Task: estimate the LAK on r2SCAN geometries result for the 24 In atoms in non-crystalline In–Ga–Zn oxide with [In]:[Ga]:[Zn] = 2:3:1 (defect-free, quenched sample 8) (remark: such values missed their lab check, which had only other elements; a learned potential made the glass).
Answer: mean size of the quadrupole coupling C_Q of ¹¹⁵In (over all) 200 MHz, mean size of the quadrupole coupling C_Q of ¹¹⁵In (over the 10 bonded to 5 O) 223 MHz and mean size of the quadrupole coupling C_Q of ¹¹⁵In (over the 13 bonded to 6 O) 186 MHz

Task: estimate the r2SCAN with semicore states result for the 40 In atoms in non-crystalline In–Ga–Zn oxide with [In]:[Ga]:[Zn] = 5:1:3 (defect-free, quenched sample 6) (remark: such values missed their lab check, which had only other elements; a learned potential made the glass).
Answer: mean size of the quadrupole coupling C_Q of ¹¹⁵In (over all) 213 MHz, mean size of the quadrupole coupling C_Q of ¹¹⁵In (over the 20 bonded to 5 O) 234 MHz and mean size of the quadrupole coupling C_Q of ¹¹⁵In (over the 20 bonded to 6 O) 191 MHz

Task: estimate the LAK on r2SCAN geometries result for the 18 In atoms in non-crystalline In-Zn oxide of metal composition In:Zn = 1:3 (defect-free, quenched sample 7) (remark: such values missed their lab check, which had only other elements; a learned potential made the glass).
Answer: mean size of the quadrupole coupling C_Q of ¹¹⁵In (over all) 182 MHz, mean size of the quadrupole coupling C_Q of ¹¹⁵In (over the 10 bonded to 5 O) 184 MHz and mean size of the quadrupole coupling C_Q of ¹¹⁵In (over the 7 bonded to 6 O) 178 MHz